Calculated properties

La2NiTiO6 (space group P21/c) by r2SCAN+U => volume 12.2 Å³ per atom
CeOsB2 (space group Pnma, #62) by DFT (r2SCAN) => bulk modulus 213 GPa
Co3Sn2Ge (space group P6/mmm, #191) by DFT (r2SCAN) => largest atomic moment 1.15 μB, magnetisation 0.00 T, size of the spin polarisation at Fermi level 0.0 %, lead of parallel spins over the best other order -63 meV per magnetic atom
TmBi2O4Cl (space group P4/mmm, #123) by hybrid DFT (HSE06) (remark: 4f levels left out) => calculated band gap 2.44 eV